compound & system & method & remark & E$_{FS}$ relative to neutral site + H$_{2}$O(g) [eV] \\
\hline
O vacancy near the interface of orthorhombic HfO$_{2}$(100) on amorphous SiO$_{2}$ & 5.0 Å into the amorphous SiO2 from interface 1, total charge 0, reaction: Si-Si + H2O → Si-OH + H-Si & r²SCAN+rVV10 & one path at one site in one model; may include a change elsewhere in the stack; the products have a lower arrangement; not checked against measurements & -1.83 \\
vacant O site near the interface of SiO$_{2}$ on both polar faces of Al$_{0.25}$Ga$_{0.75}$N & 1.1 Å into the amorphous SiO2 from interface 2, the N face, (000-1), of Al0.25Ga0.75N against SiO2, total charge 0, reaction: Si-Si + H2O → Si-OH + H-Si & HISS & one path at one site in one model; the bonds that change differ from those named; an end point may not be fully relaxed; the path dips below its end; not checked against measurements & -0.09 \\